| crystal | system | functional | remark | contribution of the assigned motion to the band [%] |
|---|---|---|---|---|
| amorphous SiO2 with 4.1 OH/nm² | band of the bend of OH bonded to Si (mixed with the motion of the slab's own bonds; the 3rd highest in wavenumber of 3 such; one mode per cell) at the reacting site before the step O-H* + Si(nPr)(OMe)3 → O-Si(OMe)3* + C3H8, 1.5 nm² cell | r2SCAN+rVV10 | one small patch, and a learned potential made the glass; less sure, as it couples to atoms that were held | 69 |